Simulation summary

| compound | space group | case | method | result |
|---|---|---|---|---|
| HfTi2N | Cmmm | - | HSE06 hybrid DFT | density of states N(E) averaged over approximately EF ± 0.2 eV 0.280 states/eV per atom; Fermi-surface average of vF 5.438 10⁵ m/s |
| Ta4Rh | I4/m | (001) biaxial strain, ε = -1.5% | r2SCAN meta-GGA | volume 16.9 Å³ per atom |